- CsCl-type YZn, +2% biaxial strain in the (111) plane: DFT (r2SCAN) density of states within about 0.2 eV of the Fermi level 0.900 states/eV per atom, mean Fermi velocity 3.896 10⁵ m/s, energy relative to the unstrained cell 7.866 meV/atom, mean in-plane stress, positive in tension 2.744 GPa
- TaSe2, sheet, +1% biaxial strain in its plane: DFT (r2SCAN) density of states within about 0.2 eV of the Fermi level 0.787 states/eV per atom, energy relative to the unstrained cell 3.020 meV/atom, mean in-plane stress, positive in tension 1.385 N/m
- HfTiVN₃ in P3m1, -0.8% biaxial strain in the (10-10) plane: WC density of states within about 0.2 eV of the Fermi level 0.492 states/eV per atom
- BaSnO₂S in P4/mmm: DFT (r2SCAN) (remark: doubtful) density of states within about 0.2 eV of the Fermi level 0.077 states/eV per atom
- Ca₂AgSn in Amm2, +1.2% biaxial strain in the (100) plane: revPBE (remark: doubtful: the k-mesh, or the interpolation on it, may be too coarse) density of states within about 0.2 eV of the Fermi level 0.548 states/eV per atom, mean Fermi velocity 4.275 10⁵ m/s
- platinum digermanide (PtGe₂) in Pnnm: DFT (PBEsol) density of states within about 0.2 eV of the Fermi level 0.372 states/eV per atom
- TaMoTe₄, two-dimensional structure, +2% biaxial strain in its plane: DFT (PBE) density of states within about 0.2 eV of the Fermi level 0.750 states/eV per atom, energy relative to the unstrained cell 5.800 meV/atom, mean in-plane stress, positive in tension 1.336 N/m
- AuCu3-type LaPb₃: DFT (LDA) density of states within about 0.2 eV of the Fermi level 0.706 states/eV per atom
- In₂Ag₃Sn₂ in C2/m: AM05 density of states within about 0.2 eV of the Fermi level 0.332 states/eV per atom
- YSc in P-6m2, -1.2% biaxial strain in the (0001) plane: SCAN density of states within about 0.2 eV of the Fermi level 1.935 states/eV per atom, mean Fermi velocity 2.378 10⁵ m/s, energy relative to the unstrained cell 2.984 meV/atom, mean in-plane stress, positive in tension -1.273 GPa
- SrNi₂Ge₂ in I4/mmm, +3% uniaxial strain along [001]: revTPSS density of states within about 0.2 eV of the Fermi level 0.643 states/eV per atom
- tantalum monoboride (TaB) in Fm-3m: optB88-vdW density of states within about 0.2 eV of the Fermi level 0.185 states/eV per atom, mean Fermi velocity 6.041 10⁵ m/s